First-principles data

Crystal; Case; Functional; Remark; ΔG(INT4) vs. separated reactants (adduct, 25 °C) [kJ/mol]; Free energy of intermediate 5 (adduct) at 25 °C with respect to the separated reactants [kJ/mol]
the aqueous cleavage of the Si-N bond of Si(NHSiH3)(NH2)2-NHSiH3 (a cluster model of silicon nitride) by water; 3 further explicit waters, in pure water, associative path; LC-ωPBE-D3(BJ)/SMD//B3LYP-D4; this method missed its lab check; 5.1; 10.0